Simulation summary

[HSE06] aluminium nitride (AlN), Li atom occupying an Al lattice site neighboring a Hf atom occupying an Al lattice site, charge +1, spin 1, about Cs symmetry, nucleus: N with 4 Al at 1.87 to 1.90 Å, 2.91 Å from the atom with the most spin, mean of 2 alike: isotropic ¹⁴N hyperfine coupling a = 1.63 MHz, axial ¹⁴N hyperfine coupling b (A∥ = a + 2b) = 1.36 MHz, quadrupole coupling eQVzz/h of ¹⁴N = 0.17 MHz, field-gradient asymmetry η = 0.37, net spin on the atom (in its Voronoi cell) = 0.046 electrons, net s spin on the atom (in its PAW sphere) = 0.002 electrons